Calculated properties

Crystal, Space group, Functional, Result
Cs2AcTe2, #166, optB86b-vdW, density 4.54 g/cm³; energy above competing phases 60 meV/atom; states at Fermi level 0.54 per eV per atom
CsLaHf2S6, #162, r2SCAN, density 4.12 g/cm³; energy above competing phases 29 meV/atom; cohesive energy 5.46 eV/atom